Calculated properties

Crystal & Symmetry & Case & Theory & Surface energy [J/m2] \\
\hline
HfRh3Ge2 & P63/mmc & (10-10) surface, 3.7 Å film & GGA-PBEsol & 2.00 \\
intermetallic NiAl$_{12}$ & Im-3 & (001) surface plane, film 11.2 angstroms in thickness & EAM (force field) & 1.16 \\